DFT results

(111) fluorite-type PtAl₂ surface, 3.4 Å thick film / PBEsol+SOC / work function: 4.35 eV
ZrSnSe₄, 2D sheet / PBEsol / work function: 5.73 eV
CdSnSb₂, thin (112̄0)-oriented layer, film thickness ~7 Å, plane indexed on the ordered lattice, P replacing the outermost Sb atoms / PBE / work function: 4.80 eV
Nb3V (Pmma), (100) surface, 4.8 Å film / r2SCAN / work function: 3.65 eV
Nb2Mn (P-3m1), (0001) surface, 11.4 Å film / PBE (remark: doubtful) / work function: 3.44 eV
(110) B2 TiRu surface, 12.9 Å thick film / PBEsol / work function: 4.56 eV
(010) marcasite-type RuSb₂ surface, 13.3 Å thick film / r2SCAN / work function: 4.78 eV
(101̄0) PdAu surface (R3̄m, #166), 4.1 Å thick film / PBEsol / work function: 5.43 eV
(001) TiGeSi surface (C2/c, #15), 10.9 Å thick film / LDA / work function: 4.19 eV
(001) epsilon-FeSi surface (P2₁3, #198), 8.8 Å thick film / PBEsol (remark: doubtful) / work function: 4.65 eV
TiSe (Pnma), (100) surface, 12.8 Å film / RPBE / work function: 4.57 eV
LuNi2B2C (I4/mmm), (100) surface, 5.1 Å film / r2SCAN / work function: 4.22 eV